Compound & Symmetry & Method & Result \\
\hline
Ti3Mn2Au & P-3m1 & DFT (r2SCAN) & maximum on-site magnetic moment 3.20 μ_B; saturation magnetisation μ_0M_s 0.30 T; absolute DOS spin polarization at EF 34 %; ferromagnetic stabilization energy relative to the lowest competing magnetic order 118 meV per magnetic atom \\
InOsO4 & P2/c & DFT (r2SCAN) & maximum on-site magnetic moment 1.21 μ_B; saturation magnetisation μ_0M_s 0.00 T; ferromagnetic stabilization energy relative to the lowest competing magnetic order -101.9 meV per magnetic atom \\